| crystal | symmetry | system | method | result | expt. |
|---|---|---|---|---|---|
| Li4RhF7 | F-43m | - | DFT-HSE06 | calculated direct gap E$_g$^dir 4.30 eV | - |
| Na$_2$EuScO$_4$ | #166 | - | DFT-r2SCAN | calculated direct gap E$_g$^dir 0.64 eV | - |
| FeVO3(OH) | P21/c | - | r2SCAN+U | calculated direct gap E$_g$^dir 1.50 eV | - |
| TlLaOSe | #164 | - | DFT-r2SCAN | calculated direct gap E$_g$^dir 2.62 eV | - |
| Na$_2$TiTaO$_5$F | #7 | - | DFT-r2SCAN | calculated direct gap E$_g$^dir 2.76 eV | - |
| chalcopyrite magnesium germanium phosphide | - | - | DFT-HSE06 | calculated direct gap E$_g$^dir 2.08 eV | MgGeP2 (sphalerite, F-43m): band gap = 2.0 eV |
| GaSi$_2$As | #122 | - | DFT-HSE06 | calculated direct gap E$_g$^dir 1.23 eV; D$_{calc}$ 3.86 g/cm3; energy above the convex hull of competing phases 235 meV atom⁻¹ | - |
| K$_2$S$_3$O$_{10}$ | #5 | - | DFT-HSE06 | calculated direct gap E$_g$^dir 7.21 eV | - |
| Cs2KCrF5 | I4/mmm | - | r2SCAN+U+rVV10 | calculated direct gap E$_g$^dir 1.94 eV | - |
| K$_2$As$_3$ | #69 | - | DFT-HSE06 | calculated direct gap E$_g$^dir 0.84 eV | - |
| NaMgBi | #129 | - | DFT-HSE06 | calculated direct gap E$_g$^dir 0.77 eV | - |
| TlRuO$_3$ | #148 | - | DFT-r2SCAN | calculated direct gap E$_g$^dir 0.93 eV | - |
| K$_2$LiScP$_2$ | #115 | - | HSEsol | calculated direct gap E$_g$^dir 2.76 eV; D$_{calc}$ 2.22 g/cm3; energy above the convex hull of competing phases -26 meV atom⁻¹ | - |
| Sr2AlSbO6 | Fm-3m | - | DFT-PBE | calculated direct gap E$_g$^dir 1.93 eV | - |
| CsBrCl2 | Pa-3 | - | DFT-HSE06 | calculated direct gap E$_g$^dir 3.99 eV | - |
| FrTlSnBr$_6$ | #216 | - | HSEsol | calculated direct gap E$_g$^dir 2.40 eV; D$_{calc}$ 5.60 g/cm3 | - |
| BaSrOSe | #129 | - | DFT-HSE06 | calculated direct gap E$_g$^dir 3.01 eV | - |
| CsK2Sb | Fm-3m | - | HSEsol | calculated direct gap E$_g$^dir 1.71 eV; D$_{calc}$ 3.56 g/cm3; energy above the convex hull of competing phases -6 meV atom⁻¹ | band gap = 1.0 eV (cubic, p-type photocathode) |
| Pb$_2$OsBr$_6$ | #225 | - | DFT-HSE06 | calculated direct gap E$_g$^dir 0.24 eV | - |
| InGeI$_3$ | #62 | - | DFT-HSE06 | calculated direct gap E$_g$^dir 2.56 eV | - |
| Fe$_5$Nb$_2$O$_{12}$ | #146 | - | r2SCAN+rVV10 | calculated direct gap E$_g$^dir 0.37 eV | - |
| LaEu$_2$NbO$_6$ | #14 | - | DFT-r2SCAN | calculated direct gap E$_g$^dir 0.51 eV | - |
| RbGe2Br3Cl2 | Ama2 | - | r2SCAN+rVV10 | calculated direct gap E$_g$^dir 2.89 eV | - |
| lithium orthoniobate | #186 | - | DFT-HSE06 | calculated direct gap E$_g$^dir 7.03 eV | - |
| RbTlBr$_3$ | #14 | - | DFT-HSE06 | calculated direct gap E$_g$^dir 2.39 eV | - |
| NaAu$_2$P$_3$ | #15 | - | DFT-HSE06 | calculated direct gap E$_g$^dir 1.28 eV | - |
| Na$_4$Li$_2$Sc$_4$S$_9$ | #156 | no spin | DFT-r2SCAN | calculated direct gap E$_g$^dir 1.16 eV | - |
| MgInBr$_3$ | #62 | - | DFT-HSE06 | calculated direct gap E$_g$^dir 2.88 eV | - |
| zinc metagermanate ilmenite | - | - | DFT-HSE06 | calculated direct gap E$_g$^dir 4.62 eV | - |
| NaAuS$_2$ | #127 | - | DFT-r2SCAN | calculated direct gap E$_g$^dir 1.23 eV | - |
| CsHgCl3 | Pnma | - | r2SCAN+rVV10 | calculated direct gap E$_g$^dir 3.13 eV | - |
| BaBi$_2$O$_4$ | #12 | - | DFT-PBEsol | calculated direct gap E$_g$^dir 2.82 eV | - |